At the MACE-MPA-0 (machine-learned potential) level, ordered PtGe₀.₅Si₀.₅ [P4mm] shows an elastic constant C44 of 50.94 GPa, a Poisson's ratio (Voigt–Reuss–Hill average) of 0.352, a polycrystalline longitudinal sound velocity of 4.392 km s⁻¹, a transverse acoustic velocity v_T in polycrystalline form of 2.100 km s⁻¹ and a Debye characteristic temperature from elastic data of 283.3 K.

According to PET-MAD-S 1.6 (machine-learned potential), TaNb2C3 [P-3m1] has an elastic constant C44 of 184.0 GPa, a Poisson's ratio (Voigt–Reuss–Hill average) of 0.269, a polycrystalline longitudinal sound velocity of 6.446 km s⁻¹, a transverse acoustic velocity v_T in polycrystalline form of 3.624 km s⁻¹ and a Debye characteristic temperature from elastic data of 535.5 K.